Calculated properties

GW (G0W0 from r2SCAN) gives Al3B2As4Sb [Cm] a calculated bandgap energy of 1.57 eV.
HSE06 predicts that Li4CuBr5 [R3m] has a calculated bandgap energy of 3.37 eV.
r2SCAN predicts that O6Si2Ti [C2] (uniaxial [010] strain of +2.4%) has a calculated bandgap energy of 4.77 eV.
PBEsol+D3 gives C10H7F2N3O [P-1] a calculated bandgap energy of 3.21 eV.
HSEsol gives S2Se2Te2Zr3 [P-3m1] (under biaxial strain of +2% in the (0001) plane) a calculated bandgap energy of 0.33 eV.
HSE06 predicts that LuNiP2 [P4/nmm] has a calculated bandgap energy of 0.00 eV.
HSE06 gives Mo2S4V [C2/m] a calculated bandgap energy of 0.00 eV.
HSE06 predicts that Ga2SeSTe [Cc] has a calculated bandgap energy of 2.77 eV.